Simulation summary

| formula | space group | system | method | remark | result | lab value |
|---|---|---|---|---|---|---|
| Fe₃Ni₂ | Immm | - | PW91 | - | density of states within about 0.2 eV of the Fermi energy 0.865 states/eV per atom; spin polarization near the Fermi level -51.71 %; largest on-site spin moment 2.668 μ_B | Fe0.6Ni0.4 (alloy, Fm-3m): ordered moment 2.44 μB (polycrystal, for Fe, 298 K, disordered, neutron scattering) |
| MoCrSi₂ | P2₁ | -2.4% biaxial strain in the (001) plane, other dimensions held | r2SCAN | - | density of states within about 0.2 eV of the Fermi energy 0.521 states/eV per atom; spin polarization near the Fermi level 14.79 % | - |
| SnMoTe₄ | P2/m | - | LDA | - | density of states within about 0.2 eV of the Fermi energy 0.622 states/eV per atom | - |
| YInN₂ | P4/mmm | - | RPBE | doubtful | density of states within about 0.2 eV of the Fermi energy 0.040 states/eV per atom | - |
| PdCo3 | R-3m | -2.25% biaxial strain in the (0001) plane, other dimensions held | WC | - | density of states within about 0.2 eV of the Fermi energy 1.102 states/eV per atom; Fermi velocity averaged over the Fermi surface 3.023 10⁵ m/s; spin polarization near the Fermi level -69.66 %; largest on-site spin moment 1.771 μ_B | - |
| Ta3W2C5 | I4/mmm | +1.6% biaxial strain in the (001) plane | r2SCAN | - | density of states within about 0.2 eV of the Fermi energy 0.382 states/eV per atom | - |
| HfMoSe₄ | P4/mmm | - | PBE+rVV10L | - | density of states within about 0.2 eV of the Fermi energy 0.482 states/eV per atom; spin polarization near the Fermi level -24.98 %; largest on-site spin moment 1.726 μ_B | - |
| Si₅C₃Ge₂ | I-4m2 | +1.6% biaxial strain in the (001) plane | SCAN | - | density of states within about 0.2 eV of the Fermi energy 0.182 states/eV per atom | - |
| Ga₂AsCl | Pmn2₁ | - | rev-vdW-DF2 | - | density of states within about 0.2 eV of the Fermi energy 0.054 states/eV per atom | - |
| Pt₃IrGe₂Si₂ | Pm | -1.5% biaxial strain in the (010) plane | LDA | - | density of states within about 0.2 eV of the Fermi energy 0.240 states/eV per atom | - |
| ZrTi₃Si₂Ge₂ | Pmm2 | at 16 GPa | PBE | - | density of states within about 0.2 eV of the Fermi energy 0.530 states/eV per atom | - |
| Sn₂GeTe₄Se₂ | - | nanosheet | rSCAN | - | density of states within about 0.2 eV of the Fermi energy 0.334 states/eV per atom | - |
| MoIrSi | F-43m | - | PBEsol | - | density of states within about 0.2 eV of the Fermi energy 0.720 states/eV per atom; Fermi velocity averaged over the Fermi surface 3.886 10⁵ m/s | - |
| B₄N₂AsP | P1 | +1% uniaxial strain along [001] | PBE | - | density of states within about 0.2 eV of the Fermi energy 0.132 states/eV per atom; strain energy 0.724 meV atom⁻¹; uniaxial stress (tension positive) 2.087 GPa | - |
| TaSe₂ (tantalum diselenide) | P6₃/mmc | +1.5% biaxial strain in the (0001) plane, other dimensions held | PBE+D3(BJ) | - | density of states within about 0.2 eV of the Fermi energy 0.824 states/eV per atom | - |
| LiFeP | P4/nmm | +4.5% uniaxial strain along [110] | PBEsol | - | density of states within about 0.2 eV of the Fermi energy 0.506 states/eV per atom; strain energy 14.99 meV atom⁻¹; uniaxial stress (tension positive) 7.930 GPa | - |
| SbNbTe₄ | P-6m2 | +2.4% uniaxial strain along [1-100] | LDA | - | density of states within about 0.2 eV of the Fermi energy 0.853 states/eV per atom; strain energy 1.400 meV atom⁻¹; uniaxial stress (tension positive) 0.815 GPa | - |
| W2GeSi3 | Amm2 | -1.5% biaxial strain in the (100) plane | PBE+SOC | - | density of states within about 0.2 eV of the Fermi energy 0.094 states/eV per atom | - |
| Zr5Al2C3 | R-3m | - | PBE | - | density of states within about 0.2 eV of the Fermi energy 0.278 states/eV per atom | - |
| Ti4AlC2As | P-6m2 | - | r2SCAN | - | density of states within about 0.2 eV of the Fermi energy 0.539 states/eV per atom | - |
| AlSb (aluminum antimonide) | R-3m | at 2 GPa | PBEsol | - | density of states within about 0.2 eV of the Fermi energy 0.515 states/eV per atom; Fermi velocity averaged over the Fermi surface 13.75 10⁵ m/s; elastic modulus C11 90.01 GPa; elastic modulus C12 76.38 GPa; elastic modulus C13 56.79 GPa; elastic modulus C33 87.39 GPa | - |
| CoAl (cobalt aluminide) | R-3m | - | PBEsol | - | density of states within about 0.2 eV of the Fermi energy 0.790 states/eV per atom; Fermi velocity averaged over the Fermi surface 2.702 10⁵ m/s; spin polarization near the Fermi level -44.70 %; largest on-site spin moment 1.521 μ_B | - |
| Fe2HgCd | Fm-3m | - | PBEsol | not the ground state | density of states within about 0.2 eV of the Fermi energy 1.910 states/eV per atom; Fermi velocity averaged over the Fermi surface 1.398 10⁵ m/s; largest on-site spin moment 2.653 μ_B | - |
| TaNbSe₃ | P2₁/m | -1.5% uniaxial strain along [010] | PBE | - | density of states within about 0.2 eV of the Fermi energy 0.426 states/eV per atom; strain energy 1.745 meV atom⁻¹; uniaxial stress (tension positive) -1.896 GPa | - |